First-principles data

[PBEsol on HSE06 geometries] monoclinic hafnium oxide in #14, Hf_i, charge +3, spin 1/2, about C1 symmetry, nucleus: Hf with 7 O at 2.02 to 2.38 Å and 1 Hf at 2.56 Å, part of the defect and with the most spin (remark: hardly checked against measurements for such a metal; the orbital term is left out, and may be large; the isotropic part lacks core polarization): Hf-177 isotropic HFCC = 2.60 MHz, axial part (A∥ − A_iso)/2 of the ¹⁷⁷Hf hyperfine tensor = 14.4 MHz